Computed values

Calculations on lead as a solute on the (111) face of Cu (space group No. 225) (unreconstructed, with the B step (close-packed, with a triangular microfacet), on the vicinal (332) surface with terraces 11.7 Å wide, one Pb per 7.6 Å of step, with Pb in place of a top-layer Cu atom in the terrace's middle) with PBEsol (remark: converged only to about 0.04 eV) yield a change in work function (Φ − Φ_clean) of -0.15 eV.